First-principles data

Within r2SCAN+rVV10, the reaction O-TaCl4* + AlMe3 → O-TaMeCl3* + AlMe2Cl (ligand swap with a co-reactant; following O-H* + TaCl5 → O-TaCl4* + HCl; the grafted Ta is bonded to one O and one OH of the surface) on silanol-terminated SiO2(101) in the α-cristobalite structure, α_OH = 4.9 OH/nm² (single silanols only) (surface supercell of 1.63 nm²) is found to have a Bader charge of the reacting Ta atom at the transition state of 2.68 e, a Bader charge of the reacting Cl atom at the transition state of -0.77 e, a Bader charge of the reacting Al atom at the transition state of 2.38 e and a Bader charge of the reacting C atom at the transition state of -0.57 e. The reaction aniline → C6H6N* + H* (by C-H scission) on clean (110) surface of tantalum (supercell area of 1.23 nm²) was studied in r2SCAN+rVV10, where its Bader charge of the reacting Ta atom at the transition state equals 0.49 e, its Bader charge of the reacting C atom at the transition state equals -0.53 e and its Bader charge of the reacting H atom at the transition state equals -0.21 e. Within r2SCAN+rVV10, the reaction TaCl5 → TaCl4* + Cl* at a full inhibitor layer of aniline (bound by aniline → C6H6N* + ½ H2; 2.0 per nm²), less one molecule per cell, on bare W(110) (1.48 nm² cell) (remark: the inhibitors move aside, over an unknown barrier) is found to have a Bader charge of the reacting Ta atom at the transition state of 1.61 e and a Bader charge of the reacting Cl atom at the transition state of -0.66 e. The reaction HfCp2Me2 → Hf(C5H5)2Me* + Me* (HfCp2Me2 = bis(cyclopentadienyl)dimethylhafnium) on a-Ta2O5 slab with 4.7 surface OH per nm² (supercell area of 1.27 nm²) was studied in r2SCAN+rVV10 (remark: one patch of a glass that a learned potential made; the slab has a lower form), where its Bader charge of the reacting Ta atom at the transition state equals 2.99 e, its Bader charge of the reacting O atom at the transition state equals -1.23 e, its Bader charge of the reacting Hf atom at the transition state equals 2.18 e and its Bader charge of the reacting C atom at the transition state equals -0.43 e. Within r2SCAN+rVV10, the reaction MoF6 → MoF5* + F* on bare cubic TaN(100), distorted (supercell area of 1.54 nm²) (remark: a structure isn't fully relaxed; the ideal slab's distortion is peculiar to this cell) is found to have a Bader charge of the reacting Ta atom at the transition state of 2.26 e, a Bader charge of the reacting Mo atom at the transition state of 1.99 e and a Bader charge of the reacting F atom at the transition state of -0.69 e.